Calculated properties

When a sheet of SnGeS3 (+1% biaxial strain in its plane) is calculated with PBEsol, the strain energy per atom is 0.524 meV atom⁻¹ and the mean in-plane 2D stress (positive = tensile) is 0.346 N/m.
When orthorhombic NbRu4Al3 (Cmmm) is calculated with r²SCAN, the mean density of states in a window of roughly ±0.2 eV centred on EF is 0.414 states/eV per atom.
When In3GeBi (P21/m) (on the lattice of In3SnBi) is calculated with LDA (remark: doubtful), the mean density of states in a window of roughly ±0.2 eV centred on EF is 0.318 states/eV per atom.
We ran HSE06+D3(BJ) on triclinic C26H12S8 (P-1) (at a pressure of 2 GPa) (remark: doubtful) and found that its electron effective mass m* is 1.74 m₀.
When AgCuHgGeSe4 (Ama2) (-2.4% uniaxial strain along [100]) is calculated with r²SCAN, the computed E_gap is 0.00 eV.
When monoclinic InBiSb2S3Te3 (Cm) (Cm ordering, 67% unlike pairs) is calculated with SevenNet-0+D3(BJ) (machine-learned potential), the volume is 27.8 Å³ per atom.
When CuFePb (P4/nmm) (on the lattice of CuFeSb) is calculated with PBEsol, the computed E_gap is 0.00 eV.
When orthorhombic ZrFeS2 (Pmma) is calculated with PBEsol (remark: not the ground state), the net spin moment is 0.62 Bohr magnetons per atom.
We ran SevenNet-l3i5 (machine-learned potential) on Cr6SnP (Pm-3) and found that its minimum optical phonon frequency ω_min at the Γ point (imaginary modes negative) is 163.3 cm-1.
When FeCoNi (Pnma) is calculated with HSE06, the computed E_gap is 0.00 eV.
When Cr5Te4 (I4/m) is calculated with MACE-MPA-0 (machine-learned potential) (remark: without LO-TO splitting), the maximum zone-center phonon frequency (no LO-TO splitting) is 201 cm-1.
When tetragonal CrTi2NbN4 (I-4m2) is calculated with r²SCAN, the ΔHf is -1.47 eV per atom.